First-principles data

* Sc8In2AlGa in Imm2, +4.5% biaxial strain in the (100) plane, other dimensions held: r2SCAN mean density of states in a window of roughly ±0.4 eV centred on E_F 1.109 states/eV per atom, E(ε) − E(0) 40.97 meV per atom, mean biaxial stress (tension positive) 5.887 GPa
* trigonal Au₄Ga₄Se₇Te in P3m1, trigonal, on the lattice of In4Ga4Se7Te: TM mean density of states in a window of roughly ±0.4 eV centred on E_F 0.567 states/eV per atom
* cubic UGa₃ in Pm3̄m, cubic: HSE06 mean density of states in a window of roughly ±0.4 eV centred on E_F 0.292 states/eV per atom, largest atomic spin magnetic moment 2.314 μ_B [measured: ordered moment 0.8 μB (AuCu3 type, for U, neutron diffraction or Mössbauer)]
* orthorhombic TaCoSe₅ in Cmcm, orthorhombic, +0.75% uniaxial strain along [100]: rVV10 mean density of states in a window of roughly ±0.4 eV centred on E_F 0.739 states/eV per atom, E(ε) − E(0) 0.421 meV per atom, applied uniaxial stress (σ > 0 for tension) 0.800 GPa
* trigonal BaTiRuO₆ in P3̄1m, trigonal, at 1.5 GPa: LDA mean density of states in a window of roughly ±0.4 eV centred on E_F 0.764 states/eV per atom
* In5Te6 in C2/m: HSE12s mean density of states in a window of roughly ±0.4 eV centred on E_F 0.268 states/eV per atom
* tetragonal Sc₂CrCu₉ in P4/mmm, tetragonal, on the lattice of Sc2CrNi9: r2SCAN mean density of states in a window of roughly ±0.4 eV centred on E_F 0.530 states/eV per atom, spin polarisation of the electronic states near the Fermi level -3.22 %, largest atomic spin magnetic moment 3.426 μ_B
* tetragonal TiMoCo₆ in I4/mmm, tetragonal: GAM mean density of states in a window of roughly ±0.4 eV centred on E_F 1.238 states/eV per atom